DFT results

Formula; Space group; Functional; Result
La2H2ICl3; P3m1; r2SCAN+rVV10; "mean Bader charge (La) 1.96 e; mean Bader charge (H) -0.60 e; mean Bader charge (I) -0.58 e; mean Bader charge (Cl) -0.72 e"
tetragonal manganese thiogallate; P4̄2m; DFT (r2SCAN); "mean Bader charge (Mn) 1.23 e; mean Bader charge (Ga) 1.32 e; mean Bader charge (S) -0.97 e"
monoclinic Zn₄Al₃; C2/m; DFT (r2SCAN); "mean Bader charge (Zn) -0.40 e; mean Bader charge (Al) 0.54 e"
orthorhombic FrK₃S₂; Pmc2₁; r2SCAN+rVV10; "mean Bader charge (Fr) 0.73 e; mean Bader charge (K) 0.78 e; mean Bader charge (S) -1.53 e"
orthorhombic Ca₄Ni₃Ga; Pmm2; DFT (r2SCAN); "mean Bader charge (Ca) 1.29 e; mean Bader charge (Ni) -1.34 e; mean Bader charge (Ga) -1.15 e"
hexagonal GdMg₂Cu₉; P6₃/mmc; DFT (r2SCAN); "mean Bader charge (Gd) 1.55 e; mean Bader charge (Mg) 1.55 e; mean Bader charge (Cu) -0.52 e"
trigonal Nb₃TeBr₄Cl₃; P3m1; r2SCAN+rVV10; "mean Bader charge (Nb) 1.49 e; mean Bader charge (Te) -0.39 e; mean Bader charge (Br) -0.57 e; mean Bader charge (Cl) -0.59 e"
orthorhombic SrFeGa₄; Pmma; DFT (r2SCAN); "mean Bader charge (Sr) 1.33 e; mean Bader charge (Fe) -0.30 e; mean Bader charge (Ga) -0.26 e"
Ta4Nb2Si3C3; C2/c; DFT (r2SCAN); "mean Bader charge (Ta) 1.47 e; mean Bader charge (Nb) 1.34 e; mean Bader charge (Si) -0.94 e; mean Bader charge (C) -1.92 e"
tetragonal MnPd₉Sb₂; P4/mmm; DFT (r2SCAN); "mean Bader charge (Mn) 0.95 e; mean Bader charge (Pd) -0.26 e; mean Bader charge (Sb) 0.68 e"
monoclinic HfZn₂Al₅; C2/m; DFT (r2SCAN); "mean Bader charge (Hf) 0.70 e; mean Bader charge (Zn) -0.64 e; mean Bader charge (Al) 0.12 e"
Sr2AuGa5; Cmcm; DFT (r2SCAN); "mean Bader charge (Sr) 1.37 e; mean Bader charge (Au) -1.24 e; mean Bader charge (Ga) -0.30 e"
β-cadmium oxalate; -; DFT (r2SCAN); "mean Bader charge (Cd) 1.43 e; mean Bader charge (C) 1.77 e; mean Bader charge (O) -1.24 e"
tetragonal Rb₂VBr₄; I4/mmm; r2SCAN+U+rVV10; "mean Bader charge (Rb) 0.86 e; mean Bader charge (V) 1.36 e; mean Bader charge (Br) -0.77 e"
orthorhombic Sr₅Mg₂Sb₅F; Cmcm; r2SCAN+rVV10; "mean Bader charge (Sr) 1.44 e; mean Bader charge (Mg) 1.51 e; mean Bader charge (Sb) -1.86 e; mean Bader charge (F) -0.90 e"
orthorhombic La₃Pd₃Al₈; Immm; DFT (r2SCAN); "mean Bader charge (La) 1.36 e; mean Bader charge (Pd) -1.94 e; mean Bader charge (Al) 0.22 e"
monoclinic ZnInGaTe₂Se₂; C2; r2SCAN+rVV10; "mean Bader charge (Zn) 0.69 e; mean Bader charge (In) 0.97 e; mean Bader charge (Ga) 0.88 e; mean Bader charge (Te) -0.50 e; mean Bader charge (Se) -0.77 e"
tetragonal Hf₄NiPt; I422; DFT (r2SCAN); "mean Bader charge (Hf) 0.89 e; mean Bader charge (Ni) -1.28 e; mean Bader charge (Pt) -2.26 e"
triclinic C₂H₁₀CeCl₃O₃; P1̄; r2SCAN+rVV10; "mean Bader charge (Ce) 2.19 e; mean Bader charge (H) 0.28 e; mean Bader charge (C) 0.44 e; mean Bader charge (O) -1.21 e; mean Bader charge (Cl) -0.73 e"
orthorhombic MnIr₆Ga₅; Immm; DFT (r2SCAN); "mean Bader charge (Mn) 0.99 e; mean Bader charge (Ir) -0.90 e; mean Bader charge (Ga) 0.88 e"
cubic LuAG; Ia3̄d; DFT (r2SCAN); "mean Bader charge (Lu) 2.23 e; mean Bader charge (Al) 2.57 e; mean Bader charge (O) -1.63 e"
Mn4NiAl5; P4/mmm; DFT (r2SCAN); "mean Bader charge (Mn) -0.52 e; mean Bader charge (Ni) -2.01 e; mean Bader charge (Al) 0.82 e"
orthorhombic Y₃Au₄In₂; Amm2; DFT (r2SCAN); "mean Bader charge (Y) 1.77 e; mean Bader charge (Au) -1.36 e; mean Bader charge (In) 0.06 e"
tetragonal Ba₂PoO₄; I4/mmm; DFT (r2SCAN); "mean Bader charge (Ba) 1.56 e; mean Bader charge (Po) 2.33 e; mean Bader charge (O) -1.36 e"